CdZnAsI [Pna21] by r²SCAN+rVV10 => shear modulus of elasticity 13 GPa, E 34 GPa
Zn4Sb3Te [I-42m] by r²SCAN+rVV10 => lowest of the three principal plasma energies 3.70 eV, ωp,mid/ωp,max (principal values) 1, solar absorption efficiency of a flat surface 42 %, T_vis (daylight, 10 nm thick film) 79 %, plasmonic quality factor −ε1/ε2 at 633 nm 1.35, reflectivity at 633 nm 61 %
Y2Zr2O7 [P-1] by r2SCAN => shear modulus of elasticity 77 GPa, E 197 GPa
CaLaSe2 [P4/mmm], spin-orbit: if heavy by phonons alone in r²SCAN, at 300 K => resistivity due to electron-phonon scattering at 300 K 18.91 μΩ cm, electron MFP at 300 K (r²SCAN, incl. SOC correction if any) 11.3 nm
rhombohedral Zn2SiS2 [R3m] by r2SCAN => calculated density 3.75 g/cm^3, energy above the convex hull of competing phases 65 meV/atom, cohesive energy 3.42 eV atom⁻¹
monoclinic Zn2Al7Zr21N33 [Cm], wavelength: 555, thickness: 200 by r2SCAN => CIELAB b* -15, chroma C* 20, solar absorption efficiency of a flat surface 60 %, T_vis (daylight, 200 nm thick film) 5 %, bandwidth of hyperbolic dispersion 0.22 eV, reflectance difference between polarizations at 555 nm 1 points
cubic ErHg2In [Fm-3m] by r2SCAN => electrical resistivity due to phonon scattering at 300 K in the direction of highest conductivity, calculated with r²SCAN 28.06 μΩ cm, resistivity anisotropy ρ_max/ρ_min (r2SCAN) 1.00, phonon-limited resistivity at 77 K from the Ziman formula (r2SCAN) 6.61 μΩ cm, r2SCAN phonon-limited TCR at 300 K 0.338 % per K, Drude mean free time of electrons at 300 K from the r2SCAN functional 9.7 fs, r2SCAN plasma frequency 4.24 eV
monoclinic Pb6ZrO8 [P21/c] by SCAN => calculated density 8.31 g/cm^3